gas-phase EI fragmentation pathway WF3(OH) + e⁻ → [WF3]⁺ + OH + 2e⁻ | CCSD(T)//ωB97X-D3(BJ) (remark: not checked against measurements; a ground state's spin is unsure) | thermochemical threshold at 0 K: 13.11 eV
EI fragmentation HfS + e⁻ → S⁺ + Hf + 2e⁻ in the gas phase | PBE0-D3(BJ)//ωB97X-D3(BJ) (remark: not checked against measurements; includes a large, rough spin-orbit shift; an atom's spin-orbit lowering may be too small) | thermochemical threshold at 0 K: 16.34 eV